{"compound": "fluorinated α-phase Al2O3(0001) with 15.3 F per square nanometre", "system": "reaction Al(NMe2)2* + F* + HNMe2(g) → Al(NMe2)3* + HF(g) at a top Al atom (originally bonded to 3 O and 3 F), 1.37 nm² cell", "method": "r²SCAN+rVV10", "remark": "not checked against measurements; a state may be metastable; the last uptake includes an O atom's return to its site", "reaction energy of the ligand's uptake [eV]": 2.21}
{"compound": "amorphous HfF4 (a-HfF4)", "system": "reaction Hf* + F* + SiBr4(g) → HfBr* + SiFBr3(g) at a top Hf atom (originally bonded to 6 F), 1.39 nm² cell", "method": "ωB97M-V//r²SCAN+rVV10", "remark": "not checked against measurements; one site of one small amorphous model", "reaction energy of the ligand's uptake [eV]": -0.37}